First-principles data

1. Nb₂HfH₄ in I4₁/a: r2SCAN net spin moment 0.0 Bohr magnetons per atom
2. Hf₃Se in Cmcm: r2SCAN net spin moment 0.0 Bohr magnetons per atom
3. ordered ZnTe₀.₂Se₀.₈ in I-4m2: HSE06+D3 net spin moment 0.0 Bohr magnetons per atom
4. Ruddlesden-Popper Fe₂Sr₃O₆: HSE06 net spin moment 0.0 Bohr magnetons per atom
5. Al₄SrO₇ in C2/c: r2SCAN net spin moment 0.0 Bohr magnetons per atom
6. Sn₂ZrO₆ in P-31m: r2SCAN net spin moment 0.0 Bohr magnetons per atom
7. CuGaTeS in Cc: r²SCAN+rVV10 net spin moment 0.0 Bohr magnetons per atom
8. cobalt pentlandite (Co₉S₈): r2SCAN (remark: the magnetic order is undecided) net spin moment 0.0 Bohr magnetons per atom
9. Th₃CaN₄ in Pm-3m: r2SCAN net spin moment 0.0 Bohr magnetons per atom
10. Al₂CaS₄ in Fddd: r2SCAN net spin moment 0.0 Bohr magnetons per atom
11. Ti5CuBi3 in P63/mcm: r2SCAN net spin moment 0.0 Bohr magnetons per atom
12. RhLaTe in F-43m: r2SCAN net spin moment 0.0 Bohr magnetons per atom
13. IrZr₄ in P-42₁c: r2SCAN net spin moment 0.0 Bohr magnetons per atom
14. Ga₄Co₃Mn in I4/mmm: r2SCAN net spin moment 0.0 Bohr magnetons per atom
15. BiLa₄Te₃ in I4/mmm: r²SCAN+rVV10 net spin moment 0.0 Bohr magnetons per atom
16. tetragonal Heusler MnRh₂Sb: r2SCAN net spin moment 1.1 Bohr magnetons per atom
17. fergusonite NbYbO₄: r2SCAN (remark: the magnetic order is undecided) net spin moment 0.2 Bohr magnetons per atom
18. CrP₂Se₆ in R3: r²SCAN+rVV10 net spin moment 0.2 Bohr magnetons per atom
19. CuRa₂TeO₆ in I4/mmm: r²SCANh net spin moment 0.0 Bohr magnetons per atom
20. FeCo5Ga2 in I4/mmm: r2SCAN net spin moment 1.4 Bohr magnetons per atom
21. ScPt2B in P6222: r2SCAN net spin moment 0.0 Bohr magnetons per atom
22. Sn₄Co in Ccce: r2SCAN (remark: the magnetic order is undecided) net spin moment 0.0 Bohr magnetons per atom
23. Zn₄RbAs₃ in P4/mmm: r2SCAN net spin moment 0.0 Bohr magnetons per atom
24. Ho₂CTe in P6₃/mmc: r²SCAN+rVV10 (remark: 4f moments left out) net spin moment 0.0 Bohr magnetons per atom
25. Bi₂Ni₂Nd in P4/nmm: r2SCAN (remark: 4f moments left out) net spin moment 0.0 Bohr magnetons per atom
26. tetragonal TiCaO₃: r2SCAN net spin moment 0.0 Bohr magnetons per atom
27. rocksaline WMgN₂: r2SCAN net spin moment 0.0 Bohr magnetons per atom
28. rock-salt MnN in Fm-3m: r2SCAN net spin moment 0.0 Bohr magnetons per atom
29. Lu3HgN in Pm-3m: r2SCAN net spin moment 0.0 Bohr magnetons per atom
30. 1T-MnLi₂O₂: r²SCAN+U net spin moment 0.0 Bohr magnetons per atom
31. Zn₄BaGeAs₂ in P4/mmm: r2SCAN net spin moment 0.0 Bohr magnetons per atom
32. GeTe₂ in I-42d: rev-vdW-DF2 net spin moment 0.0 Bohr magnetons per atom